DFT results

DFT-r2SCAN gives manganese molybdate (Cmcm) a maximum local moment m_max of 4.07 μ_B, a μ0M of 0.00 T and a ferromagnetic stabilization energy relative to the lowest competing magnetic order of -21 meV per magnetic atom. DFT-r2SCAN predicts that Ni24Ir5 (I-43m) has a maximum local moment m_max of 0.90 μ_B, a μ0M of 0.83 T, an abs((N_↑ − N_↓)/(N_↑ + N_↓)) at EF of 66 % and a ferromagnetic stabilization energy relative to the lowest competing magnetic order of 42 meV per magnetic atom.